Computed values

solid Fe(C8H13O3)3 (C8H13O3 has SMILES CC([O-])=CC(=O)OC(C)(C)C) (molecular crystal, space group P21/c, 4 formula units per primitive cell) was studied in rev-vdW-DF2, where its D_calc equals 1.334 g/cm3 and its unique-axis lattice constant equals 15.914 Å.